According to PBEsol0, Al4As3Sb [Pmm2] has a calculated Eg of 2.20 eV.